Simulation summary

With DFT-r2SCAN, we obtain for the (101) surface of LiTa3Ru4 (I4/mmm) a surface energy of 2.8 J/m2.

With r2SCAN+rVV10, we obtain for the (201) surface of KIrTe3 (P21/m) a surface energy of 0.4 J/m2.

With DFT-r2SCAN, we obtain for the orthorhombic GaN2Ti4(130) surface (Cmcm) a surface energy of 1.8 J/m2.

With DFT-r2SCAN, we obtain for the (001) surface of Th4Mg3Si2 (Amm2) a surface energy of 0.8 J/m2.

With DFT-r2SCAN, we obtain for the monoclinic La2O6RuV(110) surface (P21/c) a surface energy of 1.5 J/m2.

With DFT-r2SCAN, we obtain for the monoclinic Sb4TiV(20-1) surface (P2/m) a surface energy of 0.9 J/m2.

Calculations on the monoclinic MnC2H3PO6·2H2O(100) surface (P21/c) with r2SCAN+U+rVV10 yield a surface energy of 0.6 J/m2.

With r2SCAN+rVV10, we obtain for the orthorhombic I3OPa(101) surface (Pnma) a surface energy of 0.1 J/m2.

With DFT-r2SCAN, we obtain for the rhombohedral Ga3N13P6(11-23) surface (R3m) (remark: may be polar) a surface energy of 2.0 J/m2.

Calculations on the triclinic Br18Cs6NaPb5(01-2) surface (P-1) with r2SCAN+rVV10 yield a surface energy of 0.2 J/m2.

With DFT-r2SCAN, we obtain for the tetragonal AlCuPt2(111) surface (P4/mmm) a surface energy of 1.7 J/m2.

With DFT-r2SCAN, we obtain for the trigonal Al3GaP4(11-21) surface (P3m1) (remark: may be polar) a surface energy of 1.1 J/m2.

Calculations on the cubic RuTeTh(110) surface (F-43m) with DFT-r2SCAN yield a surface energy of 0.8 J/m2.

Calculations on the (112) surface of Mn8Co13Sb8 (I-4m2) with DFT-r2SCAN yield a surface energy of 1.5 J/m2.

With DFT-r2SCAN, we obtain for the tetragonal MoW4(110) surface (I4/mmm) a surface energy of 3.4 J/m2.

With r2SCAN+rVV10, we obtain for the (011) surface of Ba2BiAlSeS4 (Pnma) a surface energy of 0.4 J/m2.

With DFT-r2SCAN, we obtain for the cubic Cu3La3Se2Sn2(110) surface (I213) (remark: may be polar) a surface energy of 0.9 J/m2.

Calculations on the tetragonal Au2Nb3Pt3(103) surface (P42/n) with DFT-r2SCAN yield a surface energy of 1.8 J/m2.

With DFT-r2SCAN, we obtain for the rhombohedral Co4PSi3(01-12) surface (R3) (without spin polarization) a surface energy of 1.4 J/m2.

Calculations on the tetragonal B2Mn5Si(114) surface (I4/mcm) with DFT-r2SCAN yield a surface energy of 2.4 J/m2.

Calculations on the monoclinic S2Se14TlV8(101) surface (P2/m) with DFT-r2SCAN yield a surface energy of 0.1 J/m2.

Calculations on the (101) surface of Ca2CuAlO4 (P4/mmm) with DFT-r2SCAN (remark: may be polar) yield a surface energy of 1.3 J/m2.

Calculations on the (100) surface of Ti2B2O7 (C2/c) with DFT-r2SCAN yield a surface energy of 0.6 J/m2.

With DFT-r2SCAN, we obtain for the (10-1) surface of Hf2TaC3 (C2/m) a surface energy of 1.8 J/m2.

Calculations on the tetragonal Ag2GeMgSe4(101) surface (I-4) with DFT-r2SCAN (remark: may be polar) yield a surface energy of 0.4 J/m2.

Calculations on the (112) surface of FePt2Zn (I4/mmm) with DFT-r2SCAN yield a surface energy of 1.6 J/m2.

With DFT-r2SCAN, we obtain for the monoclinic Er2IrK3S6(10-1) surface (C2/m) a surface energy of 0.5 J/m2.

With DFT-PBEsol, we obtain for the hexagonal BCaNi4(11-22) surface (P6/mmm) (without spin polarization) a surface energy of 1.9 J/m2.

Calculations on the (001) surface of Pd2Cu12AgAu9 (P4mm) with DFT-r2SCAN yield a surface energy of 0.9 J/m2.

With DFT-r2SCAN, we obtain for the tetragonal AsCu2LiS4(101) surface (I-4) a surface energy of 0.4 J/m2.

With DFT-PBEsol, we obtain for the trigonal NiPt3Sn4(01-11) surface (P-3m1) (without spin polarization) a surface energy of 1.3 J/m2.

With DFT-r2SCAN, we obtain for the hexagonal Mo6N14Ti9(10-10) surface (P63/mcm) a surface energy of 2.4 J/m2.